Computed values

Q: What does r²SCAN give for Cl_O in CsBe2BO3F2 (R32, No. 155) (1 of 12 replaced)?
A: The M_tot per cell is 1 μB and the maximum local spin moment is 0.141 μB.

Q: What does r²SCAN give for an ordered InP0.8As0.2(11-20) slab (R3m, No. 160) (6.4 Å thick film)?
A: The ionization energy is 5.36 eV.

Q: What does GGA-PBEsol give for a tetragonal SrHfO3(100) slab (I4/mcm, No. 140) (11.4 Å thick film)?
A: The electron affinity χ is 2.18 eV.

Task: estimate the revPBE result for the (100) surface of ZrMoTe8 (P422) (19.7 Å film).
Answer: electron work function 4.64 eV

Q: What does PET-OMat-S+D3(BJ) (machine-learned potential) give for Zn_Ga in ordered In0.5Ga0.5Se (R3m, No. 160) (1 of 7 replaced)?
A: The substitutional energy is 0.34 eV.

Q: What does HSE give for a sheet of 2H-WSSe (P63mc) (2 layers) (remark: doubtful)?
A: The electron affinity χ is 3.27 eV.

Task: estimate the MACE-MPA-0 (machine-learned potential) result for InAlS3 (R32, No. 155).
Answer: average volume per atom 20.0 Å3/atom

Task: estimate the TPSS result for a c-Si(111) slab (12.6 Å slab, dangling bonds saturated with H).
Answer: ionization energy 4.85 eV

Q: What does GGA-PBE give for Co2NiSi6 (P-3m1)?
A: The heat of formation is -0.46 eV atom⁻¹.

Measurements on BaSnO3 (Pm-3m) find a band gap of 3.1 eV (perovskite).
Q: What does HSE06@PBE give for cubic BaSnO3?
A: The computed maximum bandgap in the neighbourhood of the Fermi energy is 2.508 eV and the computed highest occupied to lowest unoccupied eigenvalue gap is 2.508 eV.

Q: What does rev-vdW-DF2 give for a (100) slab of PtGe2 (thickness ≈ 12 Å)?
A: The near-Fermi-level density of states (DOS, window half-width ≈ 0.2 eV) is 0.536 states/eV per atom.

Q: What does PBE+D3(BJ) give for a Ge2N2O(010) slab (Cmc2_1, No. 36) (11.7 Å thick film)?
A: The electron affinity χ is 4.99 eV.